formula, method, remark, result
a single O adatom on Cu(110), r2SCAN+rVV10, this method missed its lab check on barriers, hopping diffusion barrier in the easiest direction 0.141 eV; hopping diffusion barrier in the second easiest direction 0.452 eV
isolated Au atom on F–Si(111) with one F bonded to every outermost Si atom, rev-vdW-DF2, "the same calculation in r2SCAN+rVV10 missed its lab check on barriers; a lower route may have been missed; the adatom is metastable, as it's lower once it enters or rearranges the surface; it may sink or react before it hops; an idealized termination", hopping diffusion barrier in the easiest direction 0.921 eV
a single Co adatom on Ru(0001) with Ge in a quarter of its top layer, RPBE, not checked against measurements; the added element's arrangement is assumed, hopping diffusion barrier in the easiest direction 0.260 eV; barrier for exchange with a surface atom 0.636 eV